DFT results

Compound & Symmetry & Case & Method & Remark & Result \\
\hline
4H-SiC & P63mc & Be on Si's site next to Ti on Si's site, 4H polytype, charge -1, spin 1/2, on the hexagonal site of Si and the quasi-cubic site of Si, about C1 symmetry, nucleus: C with 3 Si at 1.86 Å, with the most spin & PBEsol on HSE06 geometries & - & A_iso(¹³C) 47.7 MHz; dipolar ¹³C hyperfine coupling constant T (A∥ = a_iso + 2T) 38.8 MHz; atomic spin population (Voronoi partitioning) 0.422 electrons \\
diamond (carbon) & - & defect pair of a vacancy and nitrogen on a lattice site, charge 0, spin 1/2, about Cs symmetry, nucleus: C with 4 C at 1.53 to 1.55 Å, 2.42 Å from the atom with the most spin, mean of 2 alike, the higher in isotropic coupling's size of 2 such & HSE06 & may be spin-contaminated & A_iso(¹³C) 33.8 MHz; dipolar ¹³C hyperfine coupling constant T (A∥ = a_iso + 2T) 4.89 MHz; atomic spin population (Voronoi partitioning) 0.038 electrons; PAW-sphere s spin population of the atom 0.005 electrons; integrated p spin density inside the atomic PAW sphere 0.025 electrons \\